Calculated properties

| compound | case | functional | remark | per-atom atomisation energy of the adsorbed cluster into gas-phase atoms, leaving the clean slab [eV] |
|---|---|---|---|---|
| a 3-atom Pt cluster on monolayer h-BN | lowest form found, unreacted with the surface | rev-vdW-DF2 | the same calculation in r2SCAN+rVV10 missed its lab check; the program warned about an electronic state | 3.15 |
| Sb2 cluster adsorbed on the bare TiN(111) surface with Ti termination | lowest form found, unreacted with the surface | RPBE | the same calculation in r2SCAN+rVV10 missed its lab check; the slab's magnetism may be an artefact | 4.16 |